SrZnSi in P6$_{3}$/mmc, #194; HSE06 hybrid DFT; lowest optical phonon at the zone centre (negative if imaginary) 90.15 cm⁻¹
Sc3GeSe2 in Immm, +3% uniaxial strain along [100], other dimensions held; DFT-LDA; density of states within about 0.2 eV of the Fermi level 0.374 states/eV per atom; energy relative to the unstrained cell 8.581 meV/atom; uniaxial stress, positive in tension 4.542 GPa